| compound | symmetry | case | method | result |
|---|---|---|---|---|
| Bi₄S₅Te | P2/m, #10 | - | r²SCAN+rVV10 | bulk modulus 34 GPa |
| AsRbS₃ | Immm, #71 | - | HSE | calculated E_gap 2.2 eV |
| Hf₃Se₂ | I4/mmm, #139 | spin polarization neglected | r²SCAN+rVV10 | mean atomic volume 21 Å^3/atom |
| Ag₂CdGeSe₄ | Pmn2₁, #31 | - | HSE | calculated E_gap 1.0 eV |
| Ba3V6O17(O2) | P1 | neutral V vacancy, V-rich | r²SCAN | ΔEf 9.6 eV |
| Li₇O₁₈Ru₆ | C2/m, #12 | - | r²SCAN | density ρ 4.76 g cm⁻³; energy relative to competing phases 26 meV/atom; cohesive energy (E_coh) 4.73 eV per atom |
| N₁₀Nb₃Ti₅ | Amm2, #38 | - | r²SCAN | density ρ 5.74 g cm⁻³; energy relative to competing phases 81 meV/atom; cohesive energy (E_coh) 6.54 eV per atom; N(EF) 0.23 per eV per atom |
| BCTi₂ | Pmma, #51 | - | r²SCAN | shear modulus 170 GPa; E-modulus 406 GPa |
| Au₇Ni | Fm3̄m, #225 | (111)-oriented surface | RPBE | DFT-RPBE adsorption energy E_ads of H -0.07 eV |
| KSrSiTe3 | P21/c | - | r²SCAN | total magnetic moment per atom 0.0 μB/atom |
| BaBi₄Cs₆O₁₈Zr₄ | P2/m, #10 | - | r²SCAN | mean atomic volume 20 Å^3/atom |
| AgNa₇O₁₂Si₄ | P1, #1 | - | r²SCAN | bulk modulus 72 GPa |